Calculated properties

## Al(SH)S (Cmc21, orthorhombic)
r2SCAN+rVV10 results
EFG tensor eigenvalue V_zz for Al: 1.55 ×10²¹ V/m²
asymmetry parameter η of the Al EFG tensor: 0.06
absolute value of eQV_zz/h at the aluminum nucleus: 5.49 MHz
highest Al NQR frequency: 1.64 MHz
EFG tensor eigenvalue V_zz for H: 2.12 ×10²¹ V/m²
asymmetry parameter η of the H EFG tensor: 0.03

## CaRu2Al2B (P4/mmm)
r²SCAN results
EFG tensor eigenvalue V_zz for B: 1.80 ×10²¹ V/m²
asymmetry parameter η of the B EFG tensor: 0.00
absolute value of eQV_zz/h at the boron nucleus: 1.76 MHz
highest B NQR frequency: 0.882 MHz

## CaY5Se6 (C2/m, monoclinic)
r²SCAN results
EFG tensor eigenvalue V_zz for Ca: -0.22 ×10²¹ V/m²
asymmetry parameter η of the Ca EFG tensor: 0.09
absolute value of eQV_zz/h at the calcium nucleus: 0.216 MHz
highest Ca NQR frequency: 0.046 MHz

## V3W3Mo2 (Immm, orthorhombic)
r²SCAN results
EFG tensor eigenvalue V_zz for Mo: -1.57 ×10²¹ V/m²
asymmetry parameter η of the Mo EFG tensor: 0.26
absolute value of eQV_zz/h at the molybdenum nucleus: 0.833 MHz
highest Mo NQR frequency: 0.246 MHz

## NiIr4In5 (P4/mmm, tetragonal)
r²SCAN results
EFG tensor eigenvalue V_zz for Ni: -1.52 ×10²¹ V/m²
asymmetry parameter η of the Ni EFG tensor: 0.00
absolute value of eQV_zz/h at the nickel nucleus: 5.97 MHz
highest Ni NQR frequency: 2.98 MHz

## FrPdIO6 (P312, trigonal)
r²SCAN results
EFG tensor eigenvalue V_zz for Fr: -41.8 ×10²¹ V/m²
asymmetry parameter η of the Fr EFG tensor: 0.00
EFG tensor eigenvalue V_zz for I: 5.61 ×10²¹ V/m²
asymmetry parameter η of the I EFG tensor: 0.00
absolute value of eQV_zz/h at the iodine nucleus: 93.3 MHz
highest I NQR frequency: 28.0 MHz

## LaPtAs (P63/mmc, hexagonal)
r²SCAN results
EFG tensor eigenvalue V_zz for As: -13.1 ×10²¹ V/m²
asymmetry parameter η of the As EFG tensor: 0.00
absolute value of eQV_zz/h at the arsenic nucleus: 98.3 MHz
highest As NQR frequency: 49.1 MHz

## Na2SiS3 (P21/c, monoclinic)
r²SCAN results
EFG tensor eigenvalue V_zz for Si: 3.05 ×10²¹ V/m²
asymmetry parameter η of the Si EFG tensor: 0.97

## C18H14FN3O2S2 (P-1, triclinic)
r2SCAN+rVV10 results
EFG tensor eigenvalue V_zz for F: 27.2 ×10²¹ V/m²
asymmetry parameter η of the F EFG tensor: 0.19

## SrMn(PO4)2 (P-3, trigonal)
r2SCAN+U results
EFG tensor eigenvalue V_zz for Sr: 3.75 ×10²¹ V/m²
asymmetry parameter η of the Sr EFG tensor: 0.00
absolute value of eQV_zz/h at the strontium nucleus: 27.7 MHz
highest Sr NQR frequency: 4.61 MHz
EFG tensor eigenvalue V_zz for Mn: -1.19 ×10²¹ V/m²
asymmetry parameter η of the Mn EFG tensor: 0.00

## C12H10ClF3O3 (P-1, triclinic)
r2SCAN+rVV10 results
EFG tensor eigenvalue V_zz for Cl: 36.3 ×10²¹ V/m²
asymmetry parameter η of the Cl EFG tensor: 0.16
absolute value of eQV_zz/h at the chlorine nucleus: 71.8 MHz
highest Cl NQR frequency: 36.1 MHz

## MgWNi14 (P4/mmm, tetragonal)
r²SCAN results
EFG tensor eigenvalue V_zz for Mg: 0.01 ×10²¹ V/m²
EFG tensor eigenvalue V_zz for W: -2.93 ×10²¹ V/m²
asymmetry parameter η of the W EFG tensor: 0.00

## SrYZn2 (P4/mmm, tetragonal)
r²SCAN results
EFG tensor eigenvalue V_zz for Sr: 5.83 ×10²¹ V/m²
asymmetry parameter η of the Sr EFG tensor: 0.00
absolute value of eQV_zz/h at the strontium nucleus: 43.0 MHz
highest Sr NQR frequency: 7.16 MHz
EFG tensor eigenvalue V_zz for Y: -2.15 ×10²¹ V/m²
asymmetry parameter η of the Y EFG tensor: 0.00

## Mn5SiP2 (Immm)
r²SCAN results
EFG tensor eigenvalue V_zz for Si: -0.73 ×10²¹ V/m²
asymmetry parameter η of the Si EFG tensor: 0.15
EFG tensor eigenvalue V_zz for P: -2.22 ×10²¹ V/m²
asymmetry parameter η of the P EFG tensor: 0.61

## Ti5C4O (Immm, orthorhombic)
r²SCAN results
EFG tensor eigenvalue V_zz for O: 0.33 ×10²¹ V/m²
asymmetry parameter η of the O EFG tensor: 0.50
absolute value of eQV_zz/h at the oxygen nucleus: 0.207 MHz
highest O NQR frequency: 0.059 MHz

## Ca2Rh5InGa2 (P4/mbm, tetragonal)
r²SCAN results
EFG tensor eigenvalue V_zz for Ca: 2.65 ×10²¹ V/m²
asymmetry parameter η of the Ca EFG tensor: 0.75
absolute value of eQV_zz/h at the calcium nucleus: 2.61 MHz
highest Ca NQR frequency: 0.526 MHz
EFG tensor eigenvalue V_zz for In: 3.95 ×10²¹ V/m²
asymmetry parameter η of the In EFG tensor: 0.00

## CaCoIrP2 (I-4m2, tetragonal)
r²SCAN results
EFG tensor eigenvalue V_zz for Ca: -1.10 ×10²¹ V/m²
asymmetry parameter η of the Ca EFG tensor: 0.03
absolute value of eQV_zz/h at the calcium nucleus: 1.09 MHz
highest Ca NQR frequency: 0.233 MHz
EFG tensor eigenvalue V_zz for Co: -1.61 ×10²¹ V/m²
asymmetry parameter η of the Co EFG tensor: 0.04

## SrCeCuSe2S (Cmcm, orthorhombic)
r2SCAN+rVV10 results
EFG tensor eigenvalue V_zz for Sr: -2.63 ×10²¹ V/m²
asymmetry parameter η of the Sr EFG tensor: 0.82
absolute value of eQV_zz/h at the strontium nucleus: 19.4 MHz
highest Sr NQR frequency: 3.06 MHz
EFG tensor eigenvalue V_zz for Cu: -0.85 ×10²¹ V/m²
asymmetry parameter η of the Cu EFG tensor: 0.21

## V2Fe3Pt4 (C2/m, monoclinic)
r²SCAN results
EFG tensor eigenvalue V_zz for V: 2.02 ×10²¹ V/m²
asymmetry parameter η of the V EFG tensor: 0.92
absolute value of eQV_zz/h at the vanadium nucleus: 2.54 MHz
highest V NQR frequency: 0.495 MHz

## RaZrO3 (Pm-3m, cubic)
r²SCAN results
EFG tensor eigenvalue V_zz for Ra: 0.00 ×10²¹ V/m²
EFG tensor eigenvalue V_zz for Zr: 0.00 ×10²¹ V/m²
EFG tensor eigenvalue V_zz for O: -0.23 ×10²¹ V/m²
asymmetry parameter η of the O EFG tensor: 0.00
absolute value of eQV_zz/h at the oxygen nucleus: 0.143 MHz
highest O NQR frequency: 0.043 MHz

## Gd2Ti3Ge4 (Pnma, orthorhombic)
r²SCAN results
EFG tensor eigenvalue V_zz for Gd: 4.42 ×10²¹ V/m²
asymmetry parameter η of the Gd EFG tensor: 0.46
absolute value of eQV_zz/h at the gadolinium nucleus: 136 MHz
highest Gd NQR frequency: 70.2 MHz

## pentlandite-type Co8RuS8
r²SCAN results
EFG tensor eigenvalue V_zz for Co: -0.64 ×10²¹ V/m²
asymmetry parameter η of the Co EFG tensor: 0.65
absolute value of eQV_zz/h at the cobalt nucleus: 6.54 MHz
highest Co NQR frequency: 1.34 MHz
EFG tensor eigenvalue V_zz for Ru: -0.54 ×10²¹ V/m²
asymmetry parameter η of the Ru EFG tensor: 0.46

## orthorhombic barium vanadium sulfide (Cmc21, orthorhombic)
r²SCAN results
EFG tensor eigenvalue V_zz for Ba: 4.14 ×10²¹ V/m²
asymmetry parameter η of the Ba EFG tensor: 0.93
absolute value of eQV_zz/h at the barium nucleus: 23.6 MHz
highest Ba NQR frequency: 13.4 MHz
EFG tensor eigenvalue V_zz for V: 9.00 ×10²¹ V/m²
asymmetry parameter η of the V EFG tensor: 0.06

## Sc3Mg2Ga4 (C2/m, monoclinic)
r²SCAN results
EFG tensor eigenvalue V_zz for Mg: 1.63 ×10²¹ V/m²
asymmetry parameter η of the Mg EFG tensor: 0.34
absolute value of eQV_zz/h at the magnesium nucleus: 7.85 MHz
highest Mg NQR frequency: 2.30 MHz

## Pd3In2S2 (R-3m, rhombohedral)
r²SCAN results
EFG tensor eigenvalue V_zz for S: 0.48 ×10²¹ V/m²
asymmetry parameter η of the S EFG tensor: 0.00
absolute value of eQV_zz/h at the sulfur nucleus: 0.804 MHz
highest S NQR frequency: 0.402 MHz

## MgCoBr4 (C2/m, monoclinic)
r2SCAN+U+rVV10 results
EFG tensor eigenvalue V_zz for Mg: 0.146 ×10²¹ V/m²
asymmetry parameter η of the Mg EFG tensor: 0.60
absolute value of eQV_zz/h at the magnesium nucleus: 0.704 MHz
highest Mg NQR frequency: 0.199 MHz
EFG tensor eigenvalue V_zz for Co: 8.29 ×10²¹ V/m²
asymmetry parameter η of the Co EFG tensor: 0.08

## LaCo2BC (Cmcm, orthorhombic)
r²SCAN results
EFG tensor eigenvalue V_zz for C: -2.34 ×10²¹ V/m²
asymmetry parameter η of the C EFG tensor: 0.59

## NaCr2Cl6 (C2/m, monoclinic)
r2SCAN+U results
EFG tensor eigenvalue V_zz for Na: -0.38 ×10²¹ V/m²
asymmetry parameter η of the Na EFG tensor: 0.46
absolute value of eQV_zz/h at the sodium nucleus: 0.957 MHz
highest Na NQR frequency: 0.496 MHz
EFG tensor eigenvalue V_zz for Cr: 5.24 ×10²¹ V/m²
asymmetry parameter η of the Cr EFG tensor: 0.01

## Mg3RhCu (Cmcm)
r²SCAN results
EFG tensor eigenvalue V_zz for Rh: -1.45 ×10²¹ V/m²
asymmetry parameter η of the Rh EFG tensor: 0.26
EFG tensor eigenvalue V_zz for Cu: 0.45 ×10²¹ V/m²
asymmetry parameter η of the Cu EFG tensor: 0.24
absolute value of eQV_zz/h at the copper nucleus: 2.38 MHz
highest Cu NQR frequency: 1.20 MHz

## Rb2PaI2Cl4 (I4/mmm, tetragonal)
r2SCAN+rVV10 results
EFG tensor eigenvalue V_zz for Rb: 1.50 ×10²¹ V/m²
asymmetry parameter η of the Rb EFG tensor: 0.00
absolute value of eQV_zz/h at the rubidium nucleus: 4.85 MHz
highest Rb NQR frequency: 2.42 MHz
EFG tensor eigenvalue V_zz for I: 5.43 ×10²¹ V/m²
asymmetry parameter η of the I EFG tensor: 0.00

## VWCr (I4mm)
r²SCAN results
EFG tensor eigenvalue V_zz for Cr: -0.33 ×10²¹ V/m²
asymmetry parameter η of the Cr EFG tensor: 0.00
absolute value of eQV_zz/h at the chromium nucleus: 1.19 MHz
highest Cr NQR frequency: 0.596 MHz

## PdGe3Te4 (Imm2)
r2SCAN+rVV10 results
EFG tensor eigenvalue V_zz for Pd: -0.98 ×10²¹ V/m²
asymmetry parameter η of the Pd EFG tensor: 0.48
absolute value of eQV_zz/h at the palladium nucleus: 15.7 MHz
highest Pd NQR frequency: 4.51 MHz